Ge3 Sn1(11$\bar{2}$0) slab [R3m], H-capped slab of thickness 8.5 Å
functional: DFT (r2SCAN)
calculated electronic band gap: 0.90 eV

Se1 Te2 Zn3 [C222]
functional: GLLB-SC
calculated electronic band gap: 1.90 eV

Cs1 F2 K1 [P4/mmm]
functional: HSE06@PBE
calculated electronic band gap: 7.02 eV

tetragonal thallium monoselenide
functional: LAK
calculated electronic band gap: 0.61 eV
expt.: band gap 0.74 eV (298 K)

InGa4As5 [I-4]
functional: DFT-PBEsol
calculated electronic band gap: 0.20 eV
expt.: Ga0.8In0.2As (alloy, F-43m): band gap 1.13 eV (film, 300 K, direct; epitaxial single crystal on (100) GaAs, n = 1e17-1e18 cm-3, electroreflectance)

Al2 Mg1(100) slab [Cmcm], 8.3 Å slab
functional: DFT (r2SCAN)
calculated electronic band gap: 0.00 eV

ferroelectric orthorhombic zirconia(100) slab, 5.3 Å slab
functional: HSE06@PBE
remark: doubtful: the cells may differ in a second way, such as a distortion that only some of them made, so their differences needn't come from the stated change
calculated electronic band gap: 5.66 eV
expt.: bulk ZrO2 (phase not stated): band gap 5.8 eV (indirect)

Ag2 Bi2 S3 Se1 [R$\bar{3}$m]
functional: r2SCAN+D4
calculated electronic band gap: 0.67 eV

Al1 In1 Sb2(11$\bar{2}$0) slab [R3m], 9.0 Å slab
functional: DFT-PBE
calculated electronic band gap: 0.77 eV

Au2 In1 Sn1(100) slab [Pmn2$_{1}$], 6.1 Å slab
functional: DFT-PBE
calculated electronic band gap: 0.00 eV

boron arsenide [P6$_{3}$/mmc], two-dimensional crystal, number of layers: 1
functional: hybrid DFT (HSE06)
calculated electronic band gap: 1.19 eV
expt.: bulk BAs (F-43m): band gap 1.8 eV (approximate value)

In1 N5 Sc4(010) slab [Immm], 4.6 Å slab
functional: rev-vdW-DF2
calculated electronic band gap: 1.06 eV